DFT results

monoclinic ZrO<sub>2</sub> [P2<sub>1</sub>/c, #14], Si-on-Zr substitution adjacent to a C-on-O substitution, S = 1/2 center of charge +1 and roughly C1 symmetry, on the O site coordinated by 4 Zr at 2.21 Å on average by DD-PBE0 on HSE06 geometries (remark: this charge is never the stable one) => spin population summed over all C atoms 0.72 electrons, spin population summed over all O atoms 0.21 electrons, spin population summed over all Si atoms 0.03 electrons, spin population summed over all Zr atoms 0.04 electrons
4H-SiC [P63mc], C on Si's site next to vanadium (V, which isn't a vacancy) on Si's site, 4H polytype, charge -1, spin 1, on the quasi-cubic site of Si and the quasi-cubic site of Si, about C1 symmetry by r²SCAN on HSE06 geometries => spin population summed over all C atoms 0.05 electrons, spin population summed over all Si atoms 0.15 electrons, spin population summed over all V atoms 1.80 electrons
C [Fd-3m], Hf on C's site, charge +1, spin 1/2, about Cs symmetry by DD-PBE0 on HSE06 geometries => spin population summed over all C atoms 0.86 electrons, spin population summed over all Hf atoms 0.14 electrons
alpha-quartz SiO<sub>2</sub>, K interstitial defect adjacent to a C-on-O substitution, net charge +1, spin quantum number 1, approx. C1 local symmetry by HSE06 => spin population summed over all C atoms 1.68 electrons, spin population summed over all K atoms 0.04 electrons, spin population summed over all O atoms 0.20 electrons, spin population summed over all Si atoms 0.08 electrons
monoclinic Ga<sub>2</sub>O<sub>3</sub>, Mg-on-Ga substitution adjacent to a C-on-O substitution, charge state 0, S = 1/2, at the O site coordinated by 3 Ga (mean bond length 1.91 Å) and the Ga site coordinated by 6 O (mean bond length 2.00 Å), approximately C1 symmetry by PBEsol on HSE06 geometries => spin population summed over all C atoms 0.65 electrons, spin population summed over all Ga atoms 0.05 electrons, spin population summed over all Mg atoms 0.03 electrons, spin population summed over all O atoms 0.26 electrons